Calculated properties

When one In atom on free-standing monolayer 1H-MoS2 with one S vacancy in the upper face, at 2% biaxial tension (at the transition state for passing through) is calculated with r2SCAN+rVV10 (remark: the top is a crossing of two electronic states), the E_def of the sheet is 6.17 eV. We ran r2SCAN+rVV10 on one Xe atom on free-standing monolayer h-BN with a 16-atom hole (four rings, fused as in pyrene) whose 10 rim atoms each carry one H (at the top of the barrier to passing through, sides of the relaxed defect inequivalent, one called upper) and found that its distortion energy of the sheet is 0.00 eV and its total magnetic moment μ_tot (spin contribution) is 0.00 μB.